When cubic K3Sb (Fm-3m) is calculated with r²SCAN, the modulus of rigidity is 8 GPa and the Young modulus is 21 GPa.

When intermetallic Hf<sub>3</sub>Co<sub>8</sub>Ga (R3m) is calculated with r²SCAN, the modulus of rigidity is 57 GPa and the Young modulus is 156 GPa.

We ran r²SCAN on Sr2MgMoO6 (Fm-3m) (no spin) and found that its modulus of rigidity is 91.8 GPa and its Young modulus is 228 GPa.

We ran r2SCAN+U on gadolinium nickel oxide (Gd<sub>2</sub>Ni<sub>2</sub>O<sub>5</sub>) (P4/mmm) and found that its modulus of rigidity is 58 GPa and its Young modulus is 153 GPa.

When Na2SO4 (Pnma) is calculated with r²SCAN, the modulus of rigidity is 24 GPa and the Young modulus is 62 GPa. Experimentally, Na2SO4 (thenardite, Fddd) has a shear modulus of 22.3 GPa (single crystal, 298 K, isotropic aggregate value).

When copper aluminum tin selenide (CuAlSnSe<sub>4</sub>) (I-4) is calculated with r²SCAN, the modulus of rigidity is 23 GPa and the Young modulus is 57 GPa.

When titanium vanadium gallium nitride (TiVGaN) (P-3m1) is calculated with r²SCAN, the modulus of rigidity is 122 GPa and the Young modulus is 299 GPa.

We ran r2SCAN+U on perovskite MnVO<sub>3</sub> (Pnma) and found that its modulus of rigidity is 97 GPa and its Young modulus is 250 GPa.

When Sr3SiO (Pnma) is calculated with r2SCAN+rVV10, the modulus of rigidity is 37 GPa and the Young modulus is 90 GPa.

We ran r²SCAN on zircon-type yttrium orthovanadate and found that its modulus of rigidity is 53 GPa and its Young modulus is 141 GPa. Measurements on YVO4 (I41/amd) find a Young's modulus of 133 GPa.

When zirconium vanadium oxide (Zr<sub>15</sub>VO<sub>32</sub>) (P1) is calculated with r2SCAN+U, the modulus of rigidity is 87 GPa and the Young modulus is 228 GPa.

We ran r²SCAN on intermetallic Dy<sub>4</sub>CoCd (F-43m) and found that its modulus of rigidity is 27 GPa and its Young modulus is 70 GPa.

We ran r2SCAN+rVV10 on cotunnite-type SrH2 (Pnma) and found that its modulus of rigidity is 27 GPa and its Young modulus is 67 GPa.